Calculated properties

the reactant complex of the gas-phase abstraction WOCl4 + GeH3 → WOCl3 + GeH3Cl, doublet
functional: ωB97M-V//ωB97X-D3(BJ)
remark: not checked against measurements; strong spin-orbit coupling is left out
enthalpy relative to the separated reactants at 298 K: -22.3 kJ/mol

gaseous ZrMeF2, name: difluoro(methyl)zirconium
functional: G0W0@ωB97X-D3(BJ)//ωB97X-D3(BJ)
remark: not checked against measurements
BE of occupied level 1 (levels counted from the highest, degeneracies grouped): 7.5 eV
BE of occupied level 2 (levels counted from the highest, degeneracies grouped): 10.3 eV
BE of occupied level 3 (levels counted from the highest, degeneracies grouped): 14.1 eV
BE of occupied level 4 (levels counted from the highest, degeneracies grouped): 14.6 eV
BE of occupied level 5 (levels counted from the highest, degeneracies grouped): 14.9 eV
BE of occupied level 6 (levels counted from the highest, degeneracies grouped): 15.3 eV

fluorinated monoclinic HfO2(-111), with 18.3 F per nm², reaction Hf* + F* + H2(g) → HfH* + HF(g) at a top Hf atom (originally bonded to 6 F; already out on the surface, 6.3 Å from its lattice site), in a rebuilt form of the surface, 1.31 nm² cell
functional: rev-vdW-DF2//r²SCAN+rVV10
remark: not checked against measurements; the surface has many rebuilt forms, and lower ones may exist; the surface is metastable, as it has a lower form
ligand-uptake reaction energy: 2.33 eV

zinc-blende GaP (No. 216), bismuth atom occupying a gallium lattice site (BiGa), with the pure elements as reservoirs
functional: r²SCAN with HSE06 band edges
remark: not checked against measurements
formation energy for E$_F$ in the middle of the band gap: 3.20 eV
q minimizing the formation energy E$_f$(q) at E$_F$ = E$_g$/2 above the VBM: 0.00 e

RuSi (Pm-3m), under a constant hydrostatic pressure of 4 GPa, in shear on (110) along [001], other stresses relaxed, stress and strain counted from the hydrostatic state
functional: RPBE
remark: not checked against measurements; in r2SCAN an instability sets in before the peak
theoretical shear strength at the first true-stress peak: 15.9 GPa
engineering shear strain at peak shear stress: 31.5 %

gallium arsenide GaAs (No. 216), V_Ga at the As core of the vacancy-type Frank partial, Burgers vector 1/3⟨111⟩, line along ⟨110⟩, fault plane (111), lowest core structure found, one defect per 16.0 Å of line
functional: HSE06 on r²SCAN geometries
remark: the same calculation in r2SCAN missed its lab check in Si; includes the potential of a charged line, which depends on the cell; may include the metastable core's own relaxation
defect–dislocation binding energy at E$_F$ = E$_V$ + 0.26 eV, positive for attraction: 2.73 eV
defect–dislocation binding energy at E$_F$ = E$_V$ + 1.22 eV, positive for attraction: 1.93 eV

SiH$_3$ adsorbed on Rh(211) precovered with 1.7 hfac per nm², 1.78 nm² cell, hfac: hexafluoroacetylacetonate
functional: RPBE//rev-vdW-DF2
remark: the same calculation in rev-vdW-DF2 missed its lab check on clean surfaces; an adsorbed state may be short-lived; a bond is so stretched that an adsorbate may be little more than its pieces; the layer has a lower arrangement that the search missed; the search may have missed a lower arrangement of the layer; the clean surface's cell may differ in width
ΔE$_{ads}$ relative to the clean surface (positive = weaker adsorption): 0.15 eV

monoclinic HfO$_2$, tin–sulfur defect pair (SnHf–SO), charge -2, on the O site with 3 Hf at 2.04 to 2.14 Å
functional: DFT (r2SCAN)
Bader charge of one O atom 2.3 Å from the defect center: -1.30 e
Bader charge of one O atom 2.4 Å from the defect center: -1.32 e
Bader charge of one O atom 2.5 Å from the defect center: -1.33 e
Bader charge of one Hf atom 2.7 Å from the defect center: 2.52 e
Bader charge of one O atom 2.7 Å from the defect center: -1.29 e
Bader charge of one Hf atom 2.8 Å from the defect center: 2.53 e

amorphous indium-gallium oxide (1:1 In:Ga), Ga atom (with a share of the trapped electrons; neighbours O at 1.83, 1.85 and 1.85 Å; nearest metal In at 2.79 Å; 1.63 Å from the defect) at an O vacancy with one H 4.3 Å away (charge -1; as H on metal; the missing O was bonded to 1 In and 2 Ga; the metals nearest to the vacant site are Ga at 1.6 Å, Ga at 1.7 Å, In at 1.8 Å, Ga at 2.7 Å and Ga at 4.2 Å)
functional: HSE06 on r²SCAN geometries
remark: such values missed their lab check; a learned potential made the glass; metals trap two of the electrons, and in HSE06 such forms are almost never as stable as charge +1; the sign means little, as η is near 1
gallium-71 quadrupolar coupling C_Q: 12.7 MHz
EFG asymmetry parameter η: 0.88

TaCl$_4$F···HF precursor complex on the gas-phase protolysis pathway to TaCl$_3$F$_2$ + HCl, singlet
functional: ωB97X-D3(BJ)
H–Cl separation for the bond created by the reaction: 2.34 Å
Mayer bond index of the H-Cl bond that the reaction creates: 0.05

wurtzite GaN, sulfur–lithium defect pair (SN–LiGa), charge 0, spin 1/2, about Cs symmetry, nucleus: Ga with 4 N at 1.94 to 1.96 Å, 3.51 Å from the atom with the most spin, mean of 2 alike
functional: PBEsol on HSE06 geometries
remark: the isotropic part lacks core polarization
gallium-69 contact hyperfine constant: -8.37 MHz
dipolar hyperfine coupling T(⁶⁹Ga) (A∥ = A$_{iso}$ + 2T): 0.27 MHz

HO$_2$⁻-driven Si-O bond cleavage in water of the low-k OSG cluster model Si(CH$_3$)$_2$(OH)-OSiH$_3$, with HO$_2$⁻ keeping its O-O bond, 3 further explicit waters, etchant at 1 mol/L, associative path
functional: ωB97M-V/C-PCM//B3LYP-D4
remark: this method missed its lab check; the change with temperature is unreliable
lg(k/s⁻¹) per bond from Eyring theory at 80 °C and c(etchant) = 1 mol/L: 3.9

gallium vacancy near the interface of HfO$_2$ with the (110) surface of GaAs, 3.3 Å into the GaAs from interface 2, the lower (110) face of GaAs against HfO2, at a site bonded to 4 As
functional: TASK
remark: one site in one model; a broken-symmetry spin state; the same calculation in HSE06 missed its lab check
effective correlation energy U_eff at charge state -1: 0.29 eV
effective correlation energy U_eff at charge state -2: 0.31 eV

HCO adsorbed on Ru(0001) precovered with 1.3 hfac per nm², 1.59 nm² cell, hfac: hexafluoroacetylacetonate
functional: optB88-vdW//rev-vdW-DF2
remark: the same calculation in rev-vdW-DF2 missed its lab check on clean surfaces; an adsorbed state may be short-lived; the clean surface's cell may differ in width
ΔE$_{ads}$ relative to the clean surface (positive = weaker adsorption): -0.07 eV

zircon-type ZrSiO$_4$, palladium atom occupying a silicon lattice site (PdSi)
functional: r²SCAN with HSE06 band edges
lowest thermodynamically stable charge state: -4 e

titanium silicide TiSi$_2$ (No. 70), random distribution of In on the Si sublattice, 2.9 per 100 lattice sites, or 4% of the Si sites
functional: DFT (PBEsol)
smallest nearest-neighbour separation between indium atoms: 2.70 Å
shortest In–Ti distance: 2.64 Å
shortest In–Si distance: 2.59 Å
smallest nearest-neighbour separation between titanium atoms: 2.96 Å
shortest Ti–Si distance: 2.46 Å
smallest nearest-neighbour separation between silicon atoms: 2.44 Å

2H-MoSe$_2$, nickel atom occupying a molybdenum lattice site (NiMo)
functional: DD-RSH-CAM
nearest-neighbour distance d$_{NN}$ of Ni (neighbour: Se), charge 0: 2.49 Å
Ni off-site displacement, q = 0: 0.19 Å
nearest-neighbour distance d$_{NN}$ of Ni (neighbour: Se), charge -1: 2.54 Å
Ni off-site displacement, q = -1: 0.05 Å
nearest-neighbour distance d$_{NN}$ of Ni (neighbour: Se), charge -2: 2.43 Å
Ni off-site displacement, q = -2: 0.42 Å

bcc W asymmetric Σ27 35.4° (1 $\bar{4}$ 1)/($\bar{1}$1 $\bar{4}$ 5) grain boundary with interstitial C, site ranked 70 of 77 from the most stable by a learned potential, 0.78 solute atoms per nm²
functional: PBEsol + Landauer transport
remark: the same calculation in r2SCAN missed its lab check on pure metals' clean boundaries
ΔRA relative to the clean boundary: 0.034 fΩ m²
areal resistance: 1.40 fΩ m²
average reflection probability R for electrons incident from the (1 $\bar{4}$ 1) grain: 57.2 %
average reflection probability R for electrons incident from the ($\bar{1}$1 $\bar{4}$ 5) grain: 56.3 %
Landauer conductance per unit area: 0.4058 ×10¹⁵ S/m²

clean (100)-oriented TiN surface, N atom (in C4H12NSi; bonded to H, C and Si, and to Ti of the surface) of the adsorbed product of the step SiH2(NHtBu)2 → SiH2(NHtBu)* + NHtBu*, coverage 0.86 per nm²
functional: RPBE ΔSCF on r²SCAN+rVV10 geometries
remark: not checked against measurements; the program warned about the relaxation's electronic state; the product may have lower forms; the hole is probably overscreened in this small cell
core-level N 1s binding-energy shift (relative to N bonded to H, C and Si in gaseous SiH2(NHtBu)2, after adding the adsorbate-free surface's work function): -1.14 eV

pristine tantalum (110) substrate, C atom (in C8H13Pt; bonded to 3 H and Pt) of reacted Pt(MeCp)Me3 (split into C8H13Pt (on Ta) and CH3 (on Ta)), coverage 0.81 per nm²
functional: PBEsol ΔSCF on r²SCAN+rVV10 geometries
remark: not checked against measurements; other products may be lower
C 1s binding energy plus the adsorbate-free surface's work function, minus the 1s binding energy of C bonded to 3 H and Pt in gas-phase Pt(MeCp)Me3: -1.06 eV

Si-Si bond oxidation by H$_2$SO$_5$ in water (silicon cluster model SiF$_3$-SiH$_3$), 3 further explicit waters, etchant at 1 mol/L, its parts already together, multistep oxidation
functional: LC-ωPBE-D3(BJ)/SMD//B3LYP-D4
remark: this method missed its lab check
ΔG‡ at 25 °C (maximum rise in G from the reactants or any prior minimum): 87.4 kJ/mol
log₁₀(k$_{TST}$/s⁻¹) per bond (25 °C, [preassociated etchant] = 1 M): -2.5

IrCl(CO)3 adsorbed on Si-terminated IrSi(011) (axes b < a < c) precovered with 7.6 CH3 per nm², 1.57 nm² cell
functional: r²SCAN+rVV10//rev-vdW-DF2
remark: the same calculation in rev-vdW-DF2 missed its lab check on clean surfaces; an adsorbed state may be short-lived; it may split as it lands; it binds differently on the clean surface
ΔE$_{ads}$ relative to the clean surface (positive = weaker adsorption): 2.86 eV

hydroxylated wurtzite ZnO(0001), with 5.6 bridging OH per nm², surface Zn atom (bonded to H and 3 O; 1.4 Å below the adsorbate-free surface's top heavy atom) beside intact adsorbed trisilylamine, coverage 0.92 per nm²
functional: HSE06 ΔSCF on r²SCAN+rVV10 geometries
remark: its lab check passed, but had no case like this; the slab has an unscreened polarization field; the slab's own field lowers the top's lines by roughly 0.2 eV against the substrate's; its calibration, in a metal, may not carry over; at best metastable, as a reacted form is lower; a bond of the surface opens
Zn 2p3/2 binding energy (referenced to the vacuum level of the adsorbate-free surface, calibrated to one measured line): 1024.45 eV

monoclinic P21/c Hf$_{0.5}$Zr$_{0.5}$O$_2$ co-doped with Si (3.12%) and Ce (3.12%) on the cation sublattice, stress-free, one quasi-random Hf15Zr15SiCeO64 cell
functional: DFT (PBEsol)
remark: not checked against measurements
smallest of the three pseudocubic lattice parameters: 5.139 Å
length of the middle pseudocubic axis: 5.171 Å
longest pseudocubic lattice parameter: 5.326 Å

diamond (C), silicon–vacancy pair (VC–SiC), charge +1, spin 1/2, about C2h symmetry, nucleus: C with 4 C at 1.53 to 1.54 Å, 4.44 Å from the atom with the most spin, mean of 4 alike
functional: DD-PBE0 on HSE06 geometries
A$_{iso}$(¹³C): 2.79 MHz
¹³C anisotropic hyperfine parameter b (A∥ = a + 2b): 0.85 MHz
net unpaired spin inside the atomic Voronoi polyhedron: 0.005 electrons

4H-SiC (P63mc), C on Si's site next to Mg on Si's site, on the hexagonal site of Si and the quasi-cubic site of Si, net spin 3 μB at charge +1 and 2 μB at charge 0
functional: DFT (r2SCAN)
remark: the spin is unsure
mass-weighted structural difference ΔQ = (Σ m$_i$ ΔR_i²)^½ between charge states +1 and 0: 0.64 amu^½ Å
maximum ionic displacement between the +1 and 0 charge states: 0.07 Å

ScAl7N8 (Cm), Pd on Sc's site, an ordered alloy
functional: r²SCAN with HSE06 band edges
remark: such peaks were too low in GaN
emission peak energy for radiative hole capture in charge state -1: 2.51 eV

gaseous Ti2(dmae)4(C2H4O2)2 in the saturated vapor over solid Ti2(dmae)4(C2H4O2)2 (C2H4O2 has SMILES [O-]CC[O-]), molecular crystal, space group P-1, 1 formula unit per primitive cell
functional: PBE0-D4//rev-vdW-DF2
remark: the same calculation in rev-vdW-DF2 missed its lab check on differences between like compounds; melting and decomposition are ignored; this method overstates metal-organics' vapor pressures, on average over tenfold
mole fraction at the temperature giving a vapor pressure of 1 Torr: 0.49

amorphous In-Zn oxide (In:Zn = 1:2), O atom (bonded to 4 Zn; 3.71 Å from the defect) at interstitial H (charge -1; as a hydroxyl; nearest metals Zn at 2.5 Å, Zn at 2.7 Å, In at 2.8 Å, Zn at 2.8 Å and In at 3.1 Å)
functional: DFT (r2SCAN)
remark: not checked against measurements; a learned potential made the glass; it may ionize in a larger cell; metals trap two of the electrons, and in HSE06 such forms are almost never as stable as charge +1; includes a lasting rearrangement of the glass; without the cell's charged background, about 0.2 eV higher per unit of positive charge; with the core hole its sign may differ
O 1s XPS binding energy shift (initial-state approximation) referenced to the mean of all O sites in the defect-free film: -0.01 eV
initial-state chemical shift of the O 1s XPS binding energy from the same atom's defect-free value: 0.24 eV

O_i point defect near the interface of a-Al$_2$O$_3$ on a-InGaZn$_4$O$_7$, 6.4 Å into the amorphous InGaZn4O7 from interface 2, bonded to 3 In at charge 0, bonded to 3 In at charge -2
functional: DFT (r2SCAN)
remark: one site in one model; a metastable level in HSE06; the glass itself may hold the carrier; includes a wider rearrangement of the stack; not converged with the cell's size; its depth differs with its charge; the same calculation in HSE06 missed its lab check
-1/-2 trap level above the valence band edge of amorphous InGaZn$_4$O$_7$: 0.76 eV

beryllium telluride BeTe (No. 216), decohesion between adjacent (111) planes, with a stepped cut in a cell of 8.01 × 8.01 Å at 60°
functional: DFT (r2SCAN)
remark: not checked against measurements; may depend on the slab's thickness
relaxed cleavage energy (sum over both faces, most stable structure found in r2SCAN): 1.25 J/m²

monoclinic ZrO$_2$ (No. 14), tantalum–magnesium defect pair (TaZr–MgZr), charge -2, spin 1/2, about C1 symmetry, nucleus: Zr with 7 O at 2.06 to 2.28 Å, 3.45 Å from the atom with the most spin
functional: hybrid DFT (HSE06)
net unpaired spin inside the atomic Voronoi polyhedron: 0.012 electrons
PAW-sphere s spin population of the atom: 0.003 electrons
integrated d spin density inside the atomic PAW sphere: 0.009 electrons